With DFT-r2SCAN, we obtain for tetragonal ZrOS a mh* (harmonic average over directions) of 0.492 m_0.